Within r2SCAN, Sc₄SnS₂ [R3̄m] is found to have a mass per unit volume of 4.16 g/cc, an energy relative to competing phases of 144 meV atom⁻¹, a cohesive energy Ec of 4.97 eV atom⁻¹ and an electronic DOS g(EF) of 0.57 per eV per atom. Within HSE06, MgHgTe2 [I-42d] is found to have a magnetic moment per atom of 0.00 μB per atom. ZnCrO4 [Cmcm] (temperature: 300) was studied in HSE06, where its lattice thermal conductivity along the most conductive direction at 300 K from the Boltzmann transport equation with HSE06 equals 4.30 W/(m K), its HSE06-BTE average κ_lat at 300 K with no isotope scattering equals 3.17 W/(m K), its relative contribution of four-phonon processes to the scattering of heat-carrying modes at 300 K, from the Boltzmann transport equation with HSE06 equals 9.8 %, its mean free path above which phonons carry half of the heat at 300 K (Boltzmann transport, HSE06) equals 10.1 nm, its a-axis lattice thermal conductivity at 300 K (BTE, HSE06) equals 4.30 W/(m K) and its b-axis lattice thermal conductivity at 300 K (HSE06, phonon BTE) equals 2.81 W/(m K). Within r2SCAN+rVV10, Ti₄GaC₂ [Cmcm] is found to have an atomic volume of 12.9 Å^3/atom. Within a learned potential, Reuss's bound at 300 K, on a structure that the potential relaxed and DFT didn't, orthorhombic ZnSiN2 [Pna21] is found to have a Reuss-averaged bulk modulus BR at 300 K (ML potential) of 208.4 GPa. Cs₂SiSe₃ [C2/m] was studied in AMSET without the carriers' screening of phonons (r2SCAN's bands fitted to HSE06's, with spin-orbit coupling), where its relative contribution of polar optical phonons to electron scattering in the pure crystal at 900 K equals 99 %, its AMSET peak σS² along the most favourable axis divided by σS² along the least favourable axis at equal n-type doping and 900 K equals 4.6, its maximum n-type power factor along the best axis at 900 K (AMSET) equals 0.9 μW/(cm K²), its AMSET n-type conductivity at 900 K for n = 10¹⁹ cm⁻³ equals 1 S/cm and its electron mobility at n = 10¹⁹ cm⁻³ and 900 K (AMSET) equals 1 cm²/(V s). MnFe₄Ga [P1̄] was studied in r2SCAN, with independent particles, where its film k at 248 nm equals 2.10 and its film refractive index at 248 nm equals 1.58. The (100) surface of Tl2MoF5 [C2/c] was studied in r2SCAN+U, where its ionization potential (IP) equals 5.52 eV. Within Boltzmann equation in r2SCAN+U, normal spinel manganese gallium oxide (remark: without scattering by spins) is found to have a lattice thermal conductivity anisotropy κ_max/κ_min at 300 K (r2SCAN+U, BTE) of 1.00, a r2SCAN+U BTE phonon thermal conductivity κph in the direction of poorest heat conduction at 300 K of 16.05 W/(m K) and a r2SCAN+U direction-averaged lattice thermal conductivity κL at 300 K of 16.05 W/(m K). The (100) face of YbBr₂ (ytterbium dibromide) [Pbcn] was studied in r2SCAN, where its ionization potential (IP) equals 3.71 eV. Within r2SCAN+rVV10, the (100) face of alpha-tin(II) sulfide [Pnma] is found to have a surface energy per unit area of 0.27 J/m². CuHgTeI [Pmma] was studied in GLLB-SC, where its calculated offset of the lowest direct bandgap above the fundamental bandgap with the GLLB-SC functional equals 0.00 eV. Within LDA, the (101) face of MgB₄ (magnesium tetraboride) [Pnma] is found to have a surface energy per unit area of 2.28 J/m². Sr₂Ti₃O₈ [C2/m] was studied in HSE06, where its E_form equals -3.23 eV atom⁻¹. Ta₂NbAu₂ [I4/mmm] was studied in the Boltzmann equation for a metal (r2SCAN, scaled by Ziman's formula, with PBEsol's spin-orbit correction), where its r2SCAN Ziman electron-phonon resistivity at 77 K, SOC-corrected where applicable equals 6.05 μΩ·cm. Within AMSET without the carriers' screening of phonons (r2SCAN's bands fitted to HSE06's, with spin-orbit coupling), ordered AgIn₀.₅Ga₀.₅S₂ [I4̄] is found to have a relative contribution of polar optical phonons to electron scattering in the pure crystal at 600 K of 93 %, an AMSET peak σS² along the most favourable axis divided by σS² along the least favourable axis at equal n-type doping and 600 K of 1.0, a maximum n-type power factor along the best axis at 600 K (AMSET) of 4.3 μW/(cm K²), an AMSET n-type conductivity at 600 K for n = 10¹⁹ cm⁻³ of 123 S/cm and an electron mobility at n = 10¹⁹ cm⁻³ and 600 K (AMSET) of 77 cm²/(V s). NiSc₇Br₁₂ [R3̄] (temperature: 300) was studied in HSE06, where its relative contribution of four-phonon processes to the scattering of heat-carrying modes at 300 K, from the Boltzmann transport equation with HSE06 equals 7.5 % and its mean free path above which phonons carry half of the heat at 300 K (Boltzmann transport, HSE06) equals 18.1 nm. Within r2SCAN+rVV10, Sb₂Se₂S [Pnma] is found to have a magnetic moment per atom of 0.00 μB per atom. Within Eliashberg theory (on r2SCAN's linear response, with PBEsol's spin-orbit correction), TiTa₃B₈ [P6/mmm] is found to have a r2SCAN electronic specific heat coefficient γ, including any spin-orbit correction of 11.15 mJ/(mol K²), a r2SCAN superconducting critical temperature from the anisotropic Eliashberg equations with any spin–orbit coupling (SOC) correction applied of 3.5 K, an electron-phonon coupling strength of 0.55, a Tc (iso. Eliashberg, r2SCAN, incl. any SOC correction) of 3.2 K, a superconducting gap variation across the Fermi surface (r2SCAN, SOC-corrected where applicable) of 51 % and a clean-limit London penetration depth (r2SCAN, with any spin-orbit correction) of 34 nm. Sr₆Y₂Al₄O₁₅ [C2] was studied in HSE06, where its atomic volume equals 14.4 Å^3/atom. Within r2SCAN+U, Mn₂Ge₃O₈ [C2/m] is found to have an atomic volume of 10.7 Å^3/atom. Within HSE06, AgHg₂GaSe₄ [I4̄2m] is found to have an atomic volume of 27.2 Å^3/atom. Sn₂O(PO₄)₂ [C2/m] was studied in r2SCAN, where its atomic volume equals 12.4 Å^3/atom. Sr₂SbH [P4/mmm] was studied in r2SCAN+rVV10, where its G equals 26 GPa and its Young's modulus E equals 63 GPa.